| formula | symmetry | system | method | remark | result |
|---|---|---|---|---|---|
| PtAg3 | Pm-3m | Zn substituting for Pt, 1 in 8 | vdW-DF2 | doubtful: it includes the strain energy of another functional's geometry | substitution energy -0.01 eV |
| YScTe<sub>3</sub> | P2<sub>1</sub>/m, no. 11 | (010) surface plane, 8.4 Å slab | HSE06 | - | mean distance to the nearest neighbour 2.852 Å; distance between the film's outermost nuclei 7.329 Å; shortest distance between two atoms 2.760 Å |
| In<sub>6</sub>Al<sub>2</sub>P<sub>5</sub>Sb<sub>3</sub> | Pm, no. 6 | neutral point defect V<sub>P</sub> (site 4 of 5), supercell size: 32 atoms | HSE06 | - | calculated gap between filled and empty levels 0.000 eV |
| ScV<sub>2</sub>B<sub>6</sub> | P6/mmm, no. 191 | (10-10) surface plane, 13.6 Å slab | MVS | - | work function 5.65 eV |